GGA-PBE gives Pb<sub>6</sub>S<sub>3</sub>SeTe<sub>2</sub> (100) (C2/m) (13.2 Å film) a γ<sub>surf</sub> of 0.25 J/m2. rev-vdW-DF2 gives a sheet of PbBr2 (Cmce) (1 layer) an ionization potential of 7.20 eV. LDA gives NiAs-type nickel(II) telluride (11-20) (4.0 Å film) a N(E) within ~0.2 eV of E<sub>F</sub> of 1.207 states/eV per atom. Measurements on VN (Fm-3m) find a work function of 3.56 eV. GGA-PBE gives the (10-10) surface of VN (vanadium nitride) (P6<sub>3</sub>/mmc) (7.1 Å film) a vacuum work function of 4.28 eV. GGA-PBE predicts that NiMo (101) (P4/mmm) (12.8 Å film) has a theoretical band gap of 0.00 eV. GGA-PBE predicts that F at the O position (site 1 of 3) in Ir<sub>3</sub>RuO<sub>8</sub> (Cmmm) (6.25% F) has a N(E) within ~0.4 eV of E<sub>F</sub> of 0.484 states/eV per atom. r2SCAN+rVV10 gives Li substituting for Ge in Si3GeC4 (P-43m) (1 in 4) a net μ<sub>spin</sub> per cell of 3 Bohr magnetons and a maximum atom-resolved spin moment of 0.310 Bohr magnetons. LDA predicts that the (010) surface of NiSb2 (Pnnm) (6.4 Å film) has a γ<sub>surf</sub> of 1.15 J/m2.